Simulation summary

r2SCAN run on Ti₄SnSb in I4mm finished: magnetic moment = 0.0 μB per atom
HSEsol run on Pb₇ZnSn₂₄Te₃₂ in R3m finished: magnetic moment = 0.0 μB per atom
r²SCAN+rVV10 run on Sr₂Pd₂Si in C2/c finished: magnetic moment = 0.0 μB per atom
PBEsol run on Y₆Co₂In in Immm finished: magnetic moment = 0.0 μB per atom
r2SCAN run on LiLa(CN2)2 in P21/m finished: magnetic moment = 0.0 μB per atom
r2SCAN run on BaLa₃MgAlO₈ in Amm2 finished: magnetic moment = 0.0 μB per atom
r²SCAN+rVV10 run on PbTm₂S₄ in Pnma (remark: 4f moments left out) finished: magnetic moment = 0.0 μB per atom
r2SCAN run on Cd₂₄Zn₇WO₃₂ in Cm finished: magnetic moment = 0.0 μB per atom
r2SCAN run on rhodplumsite (Rh₃Pb₂S₂) finished: magnetic moment = 0.0 μB per atom
HSE06 run on PbIn₂O₅ in Cmcm finished: magnetic moment = 0.0 μB per atom
r2SCAN run on Rb₄PrBi(IO₃)₁₀ in C2 (remark: 4f moments left out) finished: magnetic moment = 0.0 μB per atom
r2SCAN run on La₅Ru₁₉Sb₁₂ in P6̄2m finished: magnetic moment = 0.0 μB per atom